Within r2SCAN ΔSCF, a Zn atom (neighbours O at 1.81, 1.91 and 1.94 Å; nearest metal Zn at 2.97 Å; 2.58 Å from the defect) at interstitial H (charge +1; as a hydroxyl; nearest metals Ga at 2.5 Å, Ga at 2.5 Å, Zn at 2.6 Å, In at 2.9 Å and In at 3.2 Å) in amorphous InGaZnO₄ with a low mass density of 4.75 g cm⁻³ (remark: not checked against measurements; a learned potential made the glass; the structure isn't a minimum in HSE06; without the cell's charged background, about 0.2 eV higher per unit of positive charge) is found to have a Zn 2p XPS binding energy shift vs. the mean over Zn atoms in the defect-free film of 0.59 eV.